When B2 InTe is calculated with r2SCAN+rVV10, the nearest neighbours (In–Te) is 3.32 Å.

We ran r2SCAN+U on a neutral As monovacancy in CoAs2O6 in No. 162 (As-rich) and found that its change of net moment is 1 μB.